DFT results

According to rev-vdW-DF2, the band of the W-F stretch of F bonded to Ru and W (mixed with the skeletal bend at W bonded to five F and three Ru; the lower in wavenumber of 2 such; one mode per cell) at the reacting site before the step WF5* → WF4* + F* (earlier: WF6 dissociates at its bond to F) on clean Ru(0001) surface (A_cell = 1.0 nm²) (remark: such values missed their lab check in r2SCAN+rVV10) has a vibrational frequency in the harmonic approximation of 356 cm-1.

At the RPBE at r²SCAN's lattice level, the S-Al pair (S(O)–Al(Hf)) in baddeleyite-type HfO2 (charge +3, at a 3-fold site of O, C1 symmetry, local vibrational mode: the highest of 2, mainly a stretch of O-S) (remark: its lab check passed, but had no case like this) shows a vibrational frequency in the harmonic approximation of 914 cm-1.